Simulation summary

gas-phase ligand exchange Sn(N(CH3)2)4 + Zn(C2H5)2 → Sn(N(CH3)2)3(C2H5) + Zn(N(CH3)2)(C2H5) by PW6B95-D3(BJ)//ωB97X-D3(BJ) (remark: not checked against measurements) -> ΔH‡ (298 K, singlet path, vs. separated reactants) -20.8 kJ/mol
gas-phase protolysis NiCp2 + PH3 → Ni(PH2)Cp + CpH by ωB97M-V//ωB97X-D3(BJ) (remark: this method missed its lab check on activation energies) -> enthalpy of activation at 298 K (triplet pathway, from separated reactants) 137.2 kJ/mol
the gas-phase oxidative addition Mo(CH2CHCHCH2)2 + CH3CH2I → Mo(CH2CHCHCH2)2(C2H5)I by PBE0-D3(BJ)//ωB97X-D3(BJ) (remark: the same calculation in ωB97M-V missed its lab check on activation energies; backside and radical paths weren't searched) -> enthalpy of activation at 298 K (triplet pathway, from separated reactants) 17.4 kJ/mol
gas-phase protolysis Ni(CH2CHCH2)Cp + PH3 → Ni(CH2CHCH2)(PH2) + CpH by PW6B95-D3(BJ)//ωB97X-D3(BJ) (remark: the same calculation in ωB97M-V missed its lab check on activation energies; the saddle lies below the separated products) -> ΔH‡ (298 K, singlet path, vs. separated reactants) 95.7 kJ/mol
the gas-phase abstraction SiCl4 + GeH3 → SiCl3 + GeH3Cl by r²SCAN-D4//ωB97X-D3(BJ) (remark: the same calculation in ωB97M-V missed its lab check on activation energies) -> enthalpic barrier at 298 K from infinitely separated reactants along the doublet reaction path 60.7 kJ/mol
ligand redistribution NiHCl(g) + SiH4(g) → NiH2(g) + SiH3Cl(g) by PW6B95-D3(BJ)//ωB97X-D3(BJ) (remark: not checked against measurements; the saddle lies below the separated products) -> enthalpy of activation at 298 K (triplet pathway, from separated reactants) 40.9 kJ/mol
the gas-phase ligand exchange Cu(P(CH3)3)(acac) + Zn(C2H5)2 → Cu(P(CH3)3)(C2H5) + Zn(C2H5)(acac), acac: acetylacetonate by r²SCAN-D4//ωB97X-D3(BJ) (remark: not checked against measurements; the saddle lies below the separated products; a lower saddle may exist) -> ΔH‡ (298 K, singlet path, vs. separated reactants) -24.7 kJ/mol
homogeneous gas-phase protolytic reaction between Ti(CH3O)3Cl and CH3OH producing Ti(CH3O)4 and HCl by PBE0-D3(BJ)//ωB97X-D3(BJ) (remark: the same calculation in ωB97M-V missed its lab check on activation energies; the saddle lies below the separated products) -> ΔH‡ (298 K, singlet path, vs. separated reactants) 2.7 kJ/mol
ligand redistribution Mo(CH2CHCH2)4(g) + SiH2Cl2(g) → Mo(CH2CHCH2)3Cl(g) + SiH2ClCH2CHCH2(g) by PBE0-D3(BJ)//ωB97X-D3(BJ) (remark: not checked against measurements; part of the path wasn't followed, so the barrier may be higher) -> ΔH‡ (298 K, singlet path, vs. separated reactants) 106.2 kJ/mol
gas-phase oxidative addition WCp2 + H2S → WHCp2(SH) by PW6B95-D3(BJ)//ωB97X-D3(BJ) (remark: the same calculation in ωB97M-V missed its lab check on activation energies; part of the path wasn't followed, so the barrier may be higher; strong spin-orbit coupling is left out) -> enthalpy of activation at 298 K (triplet pathway, from separated reactants) 20.9 kJ/mol
ligand redistribution InHF2(g) + SiH4(g) → InH2F(g) + SiH3F(g) by PW6B95-D3(BJ)//ωB97X-D3(BJ) (remark: not checked against measurements) -> ΔH‡ (298 K, singlet path, vs. separated reactants) -2.6 kJ/mol
the gas-phase protolysis MoH2Cp2 + HBr → MoHCp2Br + H2 by PBE0-D3(BJ)//ωB97X-D3(BJ) (remark: the same calculation in ωB97M-V missed its lab check on activation energies) -> ΔH‡ (298 K, singlet path, vs. separated reactants) 80.0 kJ/mol
homogeneous gas-phase protolytic reaction between PtF6 and H2O2 producing Pt(OOH)F5 and HF by ωB97M-V//ωB97X-D3(BJ) (remark: this method missed its lab check on activation energies; strong spin-orbit coupling is left out) -> enthalpy of activation at 298 K (triplet pathway, from separated reactants) -123.3 kJ/mol
oxidative addition of H2S to Rh(acac)(CO) to form RhH(acac)(SH)(CO) in the gas phase, acac: acetylacetonate by r²SCAN-D4//ωB97X-D3(BJ) (remark: the same calculation in ωB97M-V missed its lab check on activation energies) -> ΔH‡ (298 K, singlet path, vs. separated reactants) -132.6 kJ/mol
the gas-phase protolysis WOF4 + H2O2 → WO(OOH)F3 + HF by ωB97M-V//ωB97X-D3(BJ) (remark: this method missed its lab check on activation energies) -> ΔH‡ (298 K, singlet path, vs. separated reactants) 26.0 kJ/mol
AlH(CH3)2(g) + CH3C(O)OH(g) → AlH(CH3C(O)O)(CH3)(g) + CH4(g) by PBE0-D3(BJ)//ωB97X-D3(BJ) (remark: the same calculation in ωB97M-V missed its lab check on activation energies) -> ΔH‡ (298 K, singlet path, vs. separated reactants) -92.3 kJ/mol